Calculated properties

Formula & Space group & Case & Theory & Remark & Result \\
\hline
α-quartz SiO$_{2}$(10$\bar{1}$0) covered with vicinal silanols at a density of 7.6 nm⁻² & - & band of the bend of OH bonded to Si (mixed with the Si-O stretch of OH bonded to Si; the higher in wavenumber of 2 such; one mode per cell) at the reacting site after the step O-H* + HfCl4 → O-HfCl3* + HCl, lateral cell size 1.3 nm² & r2SCAN+rVV10 & the product may have lower forms & relative weight of the specified vibration in the band 69 % \\
the reaction MoO2Br2* → MoOBr2* + O* on Si-terminated Mo3Si(110) precovered with 7.4 Br per nm² & - & 1.35 nm² cell & harmonic transition-state theory on optB88-vdW//rev-vdW-DF2 & the same calculation in rev-vdW-DF2 missed its lab check on clean surfaces' barriers; the layer rearranges into a higher form than its reference, and a lower one may exist; any barrier to entering the layer is left out; no saddle, and the path may rise further; may be too fast, as any rise to the separated fragments isn't counted & log10 of the unblocked reaction probability per gas-surface encounter at 300 °C (no blocking by the layer) -10.0 \\
AlCo & Pm$\bar{3}$m & randomly distributed Al vacancies, 12% of Al sites or 6.1 defects per 100 total sites, initial magnetic moments parallel, no phonons, isotropic average & PBEsol + Kubo-Greenwood & not fully relaxed & residual electrical resistivity of the up-spin subband alone (initial moments taken as spin up) 81 μΩ·cm; residual resistivity ρ_↓ of the spin channel antiparallel to the initial magnetic moments 130 μΩ·cm \\
near-interface trivalent silicon (two Si back bonds, one O back bond), HfSiO$_{4}$ on Si(001) & - & 0.6 Å into the Si from interface 2, the lower (001) face of Si against HfSiO4, total charge 0, reaction: Si-H → bare Si + H on a nearby anion & DFT (r2SCAN) & one path at one site in one model; the same calculation in HSE06 missed its lab check & forward barrier height 2.45 eV; E$_{TS}$ − E$_{FS}$ 0.55 eV; reaction energy ΔE$_{r}$ (E$_{FS}$ − E$_{IS}$) 1.90 eV \\
amorphous InGaZnO$_{4}$ bearing OH, reconstructed and then loaded with 0.9 HCl per square nanometre & - & recoil ejection of InCl from the surface, surface-normal impulse toward the vacuum on all of InCl, linked to the slab by 5 In–O bonds, its In located 1.94 Å below the uppermost atom, 1.16 nm² cell at 0 K & r2SCAN molecular dynamics & not checked against measurements; may be off, as the trajectory didn't conserve energy well; it passes close to another atom; a learned potential made the glass; the threshold for a recoil of one of its atoms alone could be quite different & threshold recoil energy for ejection of In as InCl(OH)$_{2}$ 9.61 eV \\
c-BN & - & C substitutional on N next to a Mg substitutional on B (CN–MgB), ground-state structure at each charge state q & hybrid DFT (HSE06) & it may have changed its form; not checked against measurements & (0/-1) transition level above the valence band maximum under -2% biaxial (001) in-plane strain, for the lowest-energy orientation 1.762 eV \\
CH$_{3}$CH$_{2}$I(ads) → C$_{2}$H$_{5}$(ads) + I(ads) on Ru(0001) with 0.6 nm⁻² of preadsorbed para-cymene & - & 1.59 nm² cell, cymene: p-cymene & RPBE//rev-vdW-DF2 & not checked against measurements & reaction energy at infinite separation of the adsorbed species -1.27 eV \\
MgO$_{2}$Zn & Pmc2$_{1}$ & Pt interstitial (Pt$_{i}$), ordered alloy, at the chemical-potential limit that minimizes the defect formation energy, μ_Pt = 0 eV referenced to the element & r2SCAN with HSE06 band edges & a lower state may be missing; not checked against measurements & defect formation energy at the valence band maximum (q = +2) 1.09 eV; defect formation energy at the valence band maximum (q = +1) 2.46 eV; defect formation energy at the valence band maximum (q = 0) 4.43 eV; formation energy (E$_{F}$ = E$_{g}$/2) 4.40 eV \\
a free-standing (100) film of 4 cation layers cut from polar orthorhombic (Pca21) Hf0.5Zr0.5O2 & - & polar axis c, Hf and Zr in alternate planes, in-plane lattice relaxed, with areas as cut, bare, faces named by its polarization as cut & r2SCAN+rVV10 & not checked against measurements; the film left that phase as it relaxed, and what it became depends on the search; the k-mesh can miss a band edge & EA of the positively polarized surface 3.51 eV; χ (P⁻ surface) 3.51 eV \\
gaseous 2,2,2-trifluoroethanol (CF3CH2OH) & - & F atom (bonded to C; one of 3 alike), in the isolated-molecule limit & CCSD(T) with a fixed core hole on r2SCAN+rVV10 geometries & - & F 1s binding energy shift relative to F bonded to H in gas-phase HF 0.04 eV \\
clean (1$\bar{1}$02) face of α-phase Al$_{2}$O$_{3}$ & - & etch step CF3I(g) → CF3 (on 1 Al and 1 O) + I (on 2 Al) (CF3I breaking its C-I bond), periodic slab with a lateral area of 1.22 nm² & HSE06-D3(BJ)//r2SCAN+rVV10 & - & calculated E$_{g}$ of the thin slab before reaction, surface states included 5.75 eV; E$_{HOMO}$ (slab, before reaction, vs. vacuum) -7.39 eV; slab LUMO energy vs. vacuum before the reaction step -1.64 eV; calculated thin-slab energy gap at the reaction saddle point, taking surface states into account 2.75 eV; calculated bandgap of the thin slab with surface states in the adsorbed-product configuration 4.33 eV \\
substitutional P on the Sc site at the Al$_{3}$Sc(111)/Ti(0001) coincidence interface & - & 1 solute per 0.87 nm², 1:4 surface unit cell match, twist angle 0°, Ti strain -1.6% and -1.6% & RPBE & the same calculation in r2SCAN missed its lab check; an idealized interface, with no sites tried inside the Ti; the conductor would break within itself first & solute-induced change in the work of separation per solute atom in the Rice-Wang model, solute on the Al$_{3}$Sc side after fracture (negative = embrittling) 0.99 eV \\